DFT results

A Zn atom (bonded to 4 O; 3.31 Å from the defect) at an O vacancy (charge +2; the missing O was bonded to 1 In and 2 Zn; nearest metals Zn at 1.9 Å, Zn at 2.3 Å, In at 2.4 Å, Zn at 3.3 Å and In at 3.3 Å) in InGaZnO4 (amorphous, quench rate = 270 K/ps) was studied in r2SCAN meta-GGA (remark: not checked against measurements; a learned potential made the glass; without the cell's charged background, about 0.2 eV higher per unit of positive charge; with the core hole its sign may differ), where its initial-state Zn 1s binding-energy shift (relative to its element's mean in the defect-free film) equals -0.21 eV and its initial-state Zn 1s binding-energy shift (relative to the same atom without the defect) equals -0.12 eV.